DFT results

Compound  Symmetry  System  Functional  Remark  Result
SnHf2GeO8  Pmmm, orthorhombic  neutral Ge on the Sn site, relative to the pure elements, supercell of 48 atoms  SCAN  doubtful: it includes the strain energy of another functional's geometry  energy of formation 0.27 eV
Ga3AlLi2Sc4  Amm2, orthorhombic  -  r²SCAN+rVV10  -  density of states N(E) averaged over approximately E_F ± 0.4 eV 0.680 states/eV per atom; energy relative to the composition-weighted average of Sc2LiGa2 and Sc2LiAl2 in their P4/mbm forms 1.200 meV/atom